First-principles data

Task: estimate the r2SCAN result for Ti4Sr2O9F2 in C2/m.
Answer: highest LO frequency of the IR-active modes 948 cm^-1

Q: What does r2SCAN+rVV10 give for PtGeSeS2 in C2/m (remark: without LO-TO splitting)?
A: The maximum zone-center phonon frequency (no LO-TO splitting) is 412 cm^-1.

Task: estimate the r2SCAN result for zinc silicate phase II (for T = 600 K).
Answer: lattice thermal conductivity 5.0 W/mK, isotopically pure lattice thermal conductivity 5.0 W/mK, κ_lat (grain size 100 nm) 3.5 W/mK, thermal diffusivity of the lattice 1.5 mm²/s, heat capacity at constant volume (Cv) 3.27 MJ/(m³ K) and anharmonic phonon linewidth as a percentage of phonon frequency (weighted by heat capacity) 3.0

Q: What does r2SCAN give for Cu2BeSnSe4 in I-4?
A: The electronic dielectric constant is 11.0, the ionic dielectric constant is 2.30, the refractive index n is 3.32, the optical birefringence is 0.015, the normal-incidence reflectance below the band gap is 0.289 and the electronic polarizability is 31.7 Å³ per formula unit.

Task: estimate the r2SCAN+U result for Ba2MnB6O12 in R-3.
Answer: pressure shift rate of the highest-frequency vibrational mode 5.1 cm-1/GPa, Gruneisen parameter of the highest phonon mode 0.19, minimum phonon Gruneisen parameter with a low-frequency cutoff of 50 cm-1 -0.18 and K 59 GPa

Q: What does r2SCAN give for LaCaNS in R3m?
A: The powder d_eff is 8.85 pm/V, the maximum SHG coefficient d for parallel pump and harmonic polarizations is 13.3 pm/V and the Miller's delta is 0.063 pm/V.

Task: estimate the r2SCAN + SOC result for holes in Y7ScO12 in C2/c (remark: The holes are so heavy that they may hop rather than move in bands, which the calculation assumes).
Answer: S at carrier concentration 1e+18 cm⁻³ and T = 900 K 842 μV K⁻¹, S at carrier concentration 1e+19 cm⁻³ and T = 900 K 644 μV K⁻¹, S at carrier concentration 1e+20 cm⁻³ and T = 900 K 445 μV K⁻¹ and S at carrier concentration 1e+21 cm⁻³ and T = 900 K 247 μV K⁻¹

Task: estimate the r2SCAN+U and HSE06 result for CoPtF6 in R-3.
Answer: wavenumber of the most intense infrared band 564 cm^-1, infrared intensity IIR of the strongest IR-active phonon 916 km/mol, IR intensity summed over all modes 1832 km/mol and highest LO frequency of the IR-active modes 642 cm^-1